With ωB97M-V//ωB97X-D3(BJ), we obtain for the gas-phase dissociation PhCOOH⁻ → Ph⁻ + HOCO (parent molecule: benzoic acid) (remark: not checked against measurements) a dissociation energy at 0 K of 3.69 eV. Calculations on 2L-SnSe2 (antiparallel, AbC AcB → AbC BaC sliding) (vertical pressure P_z = 4 GPa, site labels in bottom-up order, uppercase anions) with optB86b-vdW (remark: not checked against measurements) yield a lattice constant (fixed at the lone layer's) of 3.831 Å, a change in the electrostatic potential step (vacuum above minus below) of -109.6 mV, a switchable 2D polarization (half the magnitude of the change in the vertical dipole per area) of 0.485 pC/m, a 2D elastic constant C11 of one layer of 62.9 N/m and a 2D elastic constant C12 of one layer of 15.0 N/m. With HSE06+rVV10 on r²SCAN+rVV10 geometries, we obtain for one Mg atom on a free-standing trigonal-prismatic (1H) MoSe2 monolayer missing one Se atom from its upper face (remark: not checked against measurements; assumes that the spin changes freely) a barrier to pass through the sheet from where it lands (from above) of 4.25 eV and a barrier to pass through the sheet from where it lands (from below) of 2.80 eV. With DD-RSH-CAM, we obtain for Mo_{In} in cubic ordered In0.75Al0.25As (P-43m) (ordered alloy) a distance from the Mo atom to its nearest neighbour, As (charge 0) of 2.53 Å and a displacement of the Mo atom from the lattice site (charge 0) of 0.05 Å.